Simulation summary

With r2SCAN, we obtain for B4FeSm [Pbam] a Curie temperature without 4f moments of 238 K, a spin wave stiffness of 382 meV Å² and an exchange stiffness of 4.0 pJ/m.